Computed values

At the TPSS level, monoclinic InAl3NP2As [Pm] (remark: doubtful: it includes the strain energy of another functional's geometry) shows a formation energy of -0.5 eV atom⁻¹.